## cyclopentadienyl detachment step on Al–Ir-terminated IrAl(110) (Al(CH₃CH(CH₂)CH₃)2(Cp)* → Al(CH₃CH(CH₂)CH₃)2* + (Cp)*)
rev-vdW-DF2 results
remark: this method missed its lab check; an adsorbate's ring lies on the surface, and has nearly left its metal
forward activation barrier from the adsorbed reactant: 0.38 eV

## Mo(CO)₆* splitting into Mo(CO)₅* and CO* on the (112) facet of tetragonal MoSi₂, Si-terminated, with 6.1 Cl per nm² preadsorbed, simulation cell of 1.65 nm² in the surface plane
r2SCAN+rVV10//rev-vdW-DF2 results
remark: the same calculation in rev-vdW-DF2 missed its lab check on clean surfaces' barriers; the surface itself rearranges; the search may have missed a lower arrangement of the layer; may include a further rebuilding of the surface
forward activation barrier from the adsorbed reactant: 1.59 eV
apparent activation barrier, referenced to the gas-phase reactant: 1.00 eV

## decomposition of NO* to N* and O* on Si-terminated HfSi(210) (b < c < a)
r2SCAN+rVV10//rev-vdW-DF2 results
remark: the same calculation in rev-vdW-DF2 missed its lab check
forward activation barrier from the adsorbed reactant: 0.63 eV

## SiH₃N(CH₃)₂* splitting into N(CH₃)₂* and SiH₃* on the (111) facet of C54-TiSi₂, Si-terminated, with 8.8 Si per nm² preadsorbed, simulation cell of 1.36 nm² in the surface plane
rev-vdW-DF2 results
remark: this method missed its lab check on clean surfaces' barriers
forward activation barrier from the adsorbed reactant: 0.59 eV
reverse reaction barrier with respect to separately adsorbed products: 0.80 eV
apparent activation barrier, referenced to the gas-phase reactant: -0.29 eV

## breakdown of C₂H₅ already adsorbed on rhodium (100) into CH₃* and CH₂*
rev-vdW-DF2 results
remark: this method missed its lab check
forward activation barrier from the adsorbed reactant: 1.01 eV

## the reaction Ru(MeCp)2* → Ru(MeCp)* + (MeCp)* on Ru(0001) precovered with 10.1 H per nm², 1.59 nm² cell
optB88-vdW//rev-vdW-DF2 results
remark: the same calculation in rev-vdW-DF2 missed its lab check on clean surfaces' barriers; the search may have missed a lower arrangement of the layer; DFT didn't follow the whole path
forward activation barrier from the adsorbed reactant: 1.47 eV
apparent activation barrier, referenced to the gas-phase reactant: 0.36 eV

## decomposition of surface-bound MoO₂I₂ to surface-bound MoOI₂ and O on Mo(110) with 3.6 coadsorbed C₂H₅ per nm², simulation cell of 1.12 nm² in the surface plane
optB88-vdW//rev-vdW-DF2 results
remark: the same calculation in rev-vdW-DF2 missed its lab check on clean surfaces' barriers; the layer rearranges into a higher form than its reference, and a lower one may exist
forward activation barrier from the adsorbed reactant: 0.67 eV
apparent activation barrier, referenced to the gas-phase reactant: -4.60 eV
transition-state energy relative to that on the clean surface, both referenced to the gas phase: 1.15 eV

## the reaction Ru(PF3)2* → Ru(PF3)* + PF3* on Ru/Si-terminated CsCl-type RuSi(110) precovered with 6.2 P per nm², 0.97 nm² cell
optB88-vdW//rev-vdW-DF2 results
remark: the same calculation in rev-vdW-DF2 missed its lab check on clean surfaces' barriers; the surface itself rearranges; the layer rearranges into a higher form than its reference, and a lower one may exist
forward activation barrier from the adsorbed reactant: 1.16 eV
reverse reaction barrier with respect to separately adsorbed products: 0.90 eV

## the reaction SiCl3OCH(CH3)2* → SiCl2OCH(CH3)2* + Cl* on Si/Ti-terminated Ti5Si3(0001)
optB88-vdW//rev-vdW-DF2 results
remark: the same calculation in rev-vdW-DF2 missed its lab check; the program warned about an electronic state; an earlier saddle may be higher; further bonds break past the saddle; the top lies below the separated reactants or products
forward activation barrier from the adsorbed reactant: -0.02 eV
apparent activation barrier, referenced to the gas-phase reactant: -2.63 eV

## reaction Ir(CH2CHCHCH2)(Cp)* → Ir(Cp)* + CH2CHCHCH2* on Ir(211) precovered with 7.7 NH per nm², simulation cell of 1.82 nm² in the surface plane
RPBE//rev-vdW-DF2 results
remark: the barrier may be too high, as the path starts above the reactants' lowest state; the reactant is unbound in this method, so this means little
forward activation barrier from the adsorbed reactant: 0.32 eV

## SiH₃Cl* dissociation to SiH₂Cl* + H* over Si-precovered, Si-terminated NbSi₂(10-12) (13.7 adatoms/nm²), simulation cell of 1.53 nm² in the surface plane
optB88-vdW//rev-vdW-DF2 results
remark: the same calculation in rev-vdW-DF2 missed its lab check on clean surfaces' barriers; the layer has a lower arrangement that the search missed
forward activation barrier from the adsorbed reactant: 0.66 eV
apparent activation barrier, referenced to the gas-phase reactant: 0.19 eV

## reaction Al(CH3CH(CH2)CH3)3* → Al(CH3CH(CH2)CH3)2* + CH3CH(CH2)CH3* on Al/Cu-terminated θ-CuAl2(101)
r2SCAN+rVV10//rev-vdW-DF2 results
remark: the same calculation in rev-vdW-DF2 missed its lab check; the top lies below the separated reactants or products
forward activation barrier from the adsorbed reactant: -0.02 eV
apparent activation barrier, referenced to the gas-phase reactant: -1.17 eV